Calculated properties

formula & space group & case & method & remark & result \\
\hline
amorphous In-Ga-Zn-O (In:Ga:Zn = 1:2:1) & - & O atom (neighbours Ga at 1.84 Å (which has 4 O), Zn at 1.88 Å (4 O), Zn at 1.94 Å (3 O); 2.67 Å from the defect) at an O vacancy holding one H (charge -1; as H on metal; the missing O was bonded to 2 In and 1 Ga; nearest metals Zn at 1.6 Å, Ga at 1.7 Å, In at 2.3 Å, In at 2.5 Å and In at 3.7 Å) & HSE06 ΔSCF on r2SCAN geometries & not checked against measurements; a learned potential made the glass; metals trap two of the electrons, and in HSE06 such forms are almost never as stable as charge +1; without the cell's charged background, about 0.2 eV higher per unit of positive charge & core-level O 1s binding-energy shift (relative to its element's mean in the defect-free film) -0.52 eV \\
monoclinic zirconium dioxide & - & C–Al complex (C$_{\mathrm{O}}$–Al$_{\mathrm{Zr}}$), most stable configuration of each charge state & HSE & not checked against measurements & change in formation energy at a hydrostatic volume change of -1.5% (charge +1, Fermi level at the valence band top) -11 meV; change in formation energy at a hydrostatic volume change of +1.5% (charge +1, Fermi level at the valence band top) 3 meV; change in formation energy at -2% biaxial strain in the (001) plane (charge +1, Fermi level at the valence band top) 112 meV; change in formation energy at +2% biaxial strain in the (001) plane (charge +1, Fermi level at the valence band top) -222 meV; change in formation energy at -1% strain under uniaxial stress along [100] (charge +1, Fermi level at the valence band top) 79 meV; change in formation energy at +1% strain under uniaxial stress along [100] (charge +1, Fermi level at the valence band top) -82 meV \\
HF-modified monoclinic HfO$_{2}$($\bar{1}$11) (0.8 HF/nm², starting from the bare surface) & - & recoil ejection of HfF from the surface, whole HfF group kicked away from the surface along its normal, ligands shared with neighbours included, 6 Hf-O and 1 F-Hf surface bonds, Hf 1.71 Å below the topmost atom, 1.31 nm² slab cell at 0 K & RPBE on r2SCAN geometries & not checked against measurements & frozen-atom removal energy (to take neutral HfF far away with every atom frozen) 19.63 eV \\
clean (001) surface of germanium with 2×1 periodicity & - & reaction In (second layer) + Ge (top layer) → In (top layer) + Ge (second layer) (direct exchange between the top two layers; the two bonded atoms swap places directly, with no adatom or vacancy to help), in-plane supercell area 2.56 nm² & r2SCAN+rVV10 & the reference surface relaxed to a lower form & zero-point correction to the activation barrier -0.02 eV \\
β-silicon nitride & P6$_{3}$/m, No. 176 & H–Ge complex (H$_{\mathrm{i}}$–Ge$_{\mathrm{Si}}$), M$_{tot}$ = 0 μ_B at q = +1, M$_{tot}$ = 1 μ_B at q = 0 & r²SCAN & it has rearranged away from the named sites; one charge is never the lowest (negative U); one vibration describes it poorly; such barriers missed their lab check, and real ones can be far lower & classical capture barrier from the configuration-coordinate curves (hole capture at charge 0) 0.01 eV \\
pristine tantalum (110) substrate & - & surface Ta atom (bonded to H and 10 Ta; level with the adsorbate-free surface's top heavy atom; one of 5 alike) beside reacted Si2H6 (split into H2Si2 (on Ta) and 4 × H (on Ta)), at a coverage of 0.81/nm² & r2SCAN on r2SCAN+rVV10 geometries & other products may be lower & Bader charge of Ta (ground state) 0.10 e; Bader charge of Ta (with the core hole, counting its charge) -0.61 e; range of the initial-state Ta 4f7/2 shifts over the like atoms (highest less lowest) 0.27 eV \\
ZnTe (F-43m) at a substitutional P doping level of 2.8×10²⁰ cm⁻³ (Te-site dopant fraction x = 1.56%) & - & ordered neutral dopants, r2SCAN+rVV10 lattice parameters of the pristine host, spin-orbit coupling neglected & LAK on r2SCAN geometries & the same calculation in HSE06 missed its lab check & calculated change in the band gap (undoped host with as many holes in jellium) 0.001 eV; rise of the absorption edge (undoped host with as many holes in jellium) 0.193 eV; optical effective mass (undoped host with as many holes in jellium) 0.518 m_e; unscreened plasma energy (undoped host with as many holes in jellium) 0.860 eV \\
aqueous cleavage of the Si-Si bond of SiH-Si at a corner of a ten-atom silicon cage capped with H, as on a (111) face (a cluster model of silicon), by HF$_{2}$⁻ with NH$_{4}$⁺ & - & with 3 extra water molecules treated explicitly, 1 mol L⁻¹ preassembled etchant, via an associative pathway & ωB97M-V/SMD//B3LYP-D4 & this method missed its lab check; no saddle was found, so a constrained structure stands in for it & Gibbs energy of the second transition state relative to the separated reactants (Si-Si breaks, 25 °C) 115.4 kJ/mol \\
polar orthorhombic (Pca21) ZrO2 with uncompensated vacancies on 3.12% of the O sites & - & clamped to the polar phase's (111) plane at 0% biaxial strain, in its own lowest orientation, Zr32O62 cell & DFT-LDA & not checked against measurements & energy relative to the polar Pca21 film 0.1 meV per formula unit \\
polar orthorhombic HfO$_{2}$ (space group Pca2_1) with 6.25% of the cations replaced by Y and 6.25% by P & - & zero stress, one Hf$_{28}$Y$_{2}$P$_{2}$O$_{64}$ special quasirandom structure (SQS) & GGA-PBEsol & not checked against measurements & lattice constant a 5.266 Å; lattice constant b 5.060 Å; lattice constant c 5.088 Å \\
the reaction (CH3)3CNH2* → (CH3)3CNH* + H* on Mo(110) precovered with 3.6 PF3 per nm² & - & 1.12 nm² cell & harmonic transition-state theory on r2SCAN+rVV10//rev-vdW-DF2 & the same calculation in rev-vdW-DF2 missed its lab check on clean surfaces' barriers; may be too fast, as any rise to the separated fragments isn't counted & log10 of the forward rate constant in s⁻¹ (200 °C) 5.6; log10 of the forward rate constant in s⁻¹ (300 °C) 6.9; log10 of the forward rate constant in s⁻¹ (400 °C) 7.8 \\
amorphous In-Ga-Zn-O (In:Ga:Zn = 3:1:2) & - & 14 non-hydroxyl O atoms (those within 4 Å of the defect) at interstitial H (charge -1; as a hydroxyl; nearest metals Ga at 2.4 Å, Ga at 2.5 Å, In at 2.6 Å, In at 2.7 Å and Zn at 3.2 Å) & r²SCAN & not checked against measurements; a learned potential made the glass; it may ionize in a larger cell; metals trap two of the electrons, and in HSE06 such forms are almost never as stable as charge +1; without the cell's charged background, about 0.2 eV higher per unit of positive charge & mean initial-state O 1s binding-energy shift (relative to the same atoms without the defect) -0.08 eV \\
gallium on the hafnium site near the interface of a-HfO$_{2}$ on a-In$_{3}$GaZn$_{2}$O$_{8}$ & - & 0.7 Å from interface 2 in a-HfO$_{2}$, coordinated by 8 O & HSE & one site in one model & net spin moment (charge state 0) 1 μB; length of the Ga atom's shortest bond, to O (charge state 0) 1.895 Å; intrinsic atomic orbital (IAO) charge of the Ga atom (charge state 0) 1.03 e; largest Hirshfeld spin of one atom, on O (charge state 0) 0.71 μB \\
solid Fe(C5H4Cl)2 (C5H4Cl has SMILES Clc1cc[cH-]c1) & - & molecular solid, space group: C2/c, formula units per primitive cell: 2 & rev-vdW-DF2 & - & mean Fe-C bond length 2.035 Å; shortest intermolecular Cl-H contact 2.84 Å; shortest intermolecular Cl-C contact 3.53 Å; shortest intermolecular C-C contact 3.51 Å; shortest intermolecular Fe-C contact 4.39 Å \\
amorphous In-Ga-Zn-O (In:Ga:Zn = 4:1:1) & - & O atom (bonded to 2 In and 1 Ga; 3.83 Å from the defect) at an O vacancy (charge +2; the missing O was bonded to 2 In and 1 Zn; nearest metals Zn at 1.9 Å, In at 1.9 Å, In at 2.3 Å, In at 3.1 Å and In at 3.2 Å) & r²SCAN & such values missed their lab check; a learned potential made the glass & quadrupole coupling C_Q of ¹⁷O 5.31 MHz; field-gradient asymmetry η 0.19 \\
reaction Rh(C2H4)2(Cp)* → Rh(C2H4)2* + (Cp)* on Rh(211) precovered with 7.3 CO per nm² & - & slab cell with a surface area of 1.78 nm² & harmonic transition-state theory on RPBE//rev-vdW-DF2 & only an estimate, as no saddle converged; may be too fast, as any rise to the separated fragments isn't counted & log10 of the reaction probability per collision from the gas (300 °C, if the layer doesn't block it) -30.0 \\